RhBr3 [C2/m] was studied in r²SCAN+rVV10, where its electric field gradient Vzz at Rh equals 1.15 ×10²¹ V/m² and its asymmetry parameter η of the Rh EFG tensor equals 0.00. Within r²SCAN+rVV10, La3Ag3Sb4 [I-43d] is found to have an electric field gradient Vzz at Sb of -17.5 ×10²¹ V/m², an asymmetry parameter η of the Sb EFG tensor of 0.00, a magnitude of e²qQ/h at the Sb site of 230 MHz and a highest nuclear quadrupole resonance frequency of antimony of 69.1 MHz. La8CoCu2 [C2/m] was studied in r²SCAN, where its electric field gradient Vzz at Co equals -6.31 ×10²¹ V/m², its asymmetry parameter η of the Co EFG tensor equals 0.52, its magnitude of e²qQ/h at the Co site equals 64.1 MHz, its highest nuclear quadrupole resonance frequency of cobalt equals 13.4 MHz, its electric field gradient Vzz at Cu equals -3.42 ×10²¹ V/m² and its asymmetry parameter η of the Cu EFG tensor equals 0.59. LaNiIr [P-6m2] was studied in r²SCAN, where its electric field gradient Vzz at La equals -9.86 ×10²¹ V/m², its asymmetry parameter η of the La EFG tensor equals 0.00, its magnitude of e²qQ/h at the La site equals 49.1 MHz, its highest nuclear quadrupole resonance frequency of lanthanum equals 10.5 MHz, its electric field gradient Vzz at Ni equals -5.31 ×10²¹ V/m² and its asymmetry parameter η of the Ni EFG tensor equals 0.00.